Simulation summary

Task: estimate the r2SCAN ΔSCF on r2SCAN+rVV10 geometries result for a Ti atom (bonded to 4 Cl, and to 2 O of the surface) of intact adsorbed TiCl4 on clean anatase-TiO₂(101) slab (0.86 nm⁻² coverage) (remark: not checked against measurements; less sure for a transition metal in a compound).
Answer: Ti 2p3/2 binding energy shift relative to Ti bonded to 4 Cl in gas-phase TiCl₄ -1.58 eV, Ti 2p3/2 CLS in the initial-state approximation, relative to Ti bonded to 4 Cl in an isolated TiCl₄ molecule 0.17 eV and final-state component ΔE_final of the Ti 2p3/2 shift from Ti bonded to 4 Cl in TiCl₄ gas -1.75 eV

Task: estimate the RPBE ΔSCF on r2SCAN+rVV10 geometries result for a surface Ti atom (bonded to 7 Si, and to F and C of the adsorbate; level with the adsorbate-free surface's top heavy atom; one of 2 alike) beside intact adsorbed CF2 on TiSi₂(001) (Strukturbericht C54, clean surface) (0.64 nm⁻² coverage) (remark: its lab check passed, but had no case like this; the thin slab distorts; the surface is metastable, as it has a lower form; at best metastable, as a reacted form is lower).
Answer: Ti 2p3/2 relative binding energy (substrate line set to zero) 0.48 eV